Computed values

thallous selenide (No. 97) / r2SCAN+rVV10 / density: 8.92 g cm⁻³ / energy above the convex hull of competing phases: 13 meV per atom / cohesive energy Ec: 2.88 eV per atom / D(EF): 0.02 per eV per atom [expt.: Tl2Se (phase not stated): density 9.05 g/cm³ (298 K), cohesive energy 2.37 eV per atom (heats of formation)]
Ac3 K2 Te4 (No. 164) / r2SCAN / density: 5.28 g cm⁻³ / energy above the convex hull of competing phases: 25 meV per atom / cohesive energy Ec: 3.93 eV per atom / D(EF): 0.45 per eV per atom
Ga1 Li4 Si1 Y2 (No. 51) / PBE / density: 2.99 g cm⁻³ / cohesive energy Ec: 3.11 eV per atom / D(EF): 0.71 per eV per atom
Cs2PbTa2O7 (R-3m) / r2SCAN / density: 5.20 g cm⁻³ / energy above the convex hull of competing phases: 146 meV per atom / cohesive energy Ec: 5.78 eV per atom